{"formula": "Zr2Cu in contact with GaN (000-1)", "xc": "r2SCAN with HSE06 band edges", "remark": "this method failed its lab check", "electron barrier [eV]": 0.32, "hole barrier [eV]": 2.83}
{"formula": "TiC (001) covered by Ag (111)", "xc": "r2SCAN+rVV10", "work of separation [J/m²]": 1.66, "work of adhesion (at most twice the metal's surface energy) [J/m²]": 1.66, "contact angle [degrees]": 70, "spacing [Å]": 2.33}
{"formula": "vertical PtSeS/HfSSe heterostructure of monolayers", "xc": "r2SCAN+rVV10", "binding energy [meV/Å²]": 14.57, "spacing [Å]": 3.349, "interface dipole [eV]": 0.047}
{"formula": "HfH2 in contact with diamond (110)", "xc": "r2SCAN", "interface energy [J/m²]": 3.39}
{"formula": "Hf-terminated SrHfO3 (101) covered by Sn (100)", "xc": "r2SCAN+rVV10", "remark": "this method failed a lab check: a work of adhesion's change between two substrates", "work of separation [J/m²]": 0.66, "work of adhesion (at most twice the metal's surface energy) [J/m²]": 0.66, "contact angle [degrees]": 84}
{"formula": "TiRu in contact with Si (111)", "xc": "r2SCAN", "interface energy [J/m²]": 0.79}
{"formula": "Rh3Se8 in contact with β-Ga2O3 (-201)", "xc": "r2SCAN", "interface energy [J/m²]": 1.39}
{"formula": "WN in contact with c-BN (110)", "xc": "r2SCAN", "interface energy [J/m²]": 2.03}
{"formula": "YRh2 (110) [Fd-3m]/GaN (110) [F-43m] interface", "xc": "r2SCAN+rVV10", "shortest distance across [Å]": 2.05, "interface dipole [eV]": -0.44}
{"formula": "P42/nmc ZrO2(001) on I4/mmm WSi2(001)", "xc": "r2SCAN+rVV10", "remark": "this method missed its lab check", "static permittivity of the film's bulk crystal along the normal": 18.1, "electronic permittivity of the film's bulk crystal along the normal": 4.73}
{"formula": "P63/mmc GaSe(0001) on P61 In2Se3(10-10)", "xc": "r2SCAN+rVV10 with HSE06 band edges", "valence offset (film less substrate) [eV]": 0.78, "conduction offset (film less substrate) [eV]": 0.70}
{"formula": "crystalline TaTi on amorphous HfO2 with 7 O/nm² between them", "xc": "r2SCAN", "remark": "a learned potential made the glass", "work function of the parted electrode [eV]": 4.175, "unrelaxed work of separation [J/m²]": 2.089}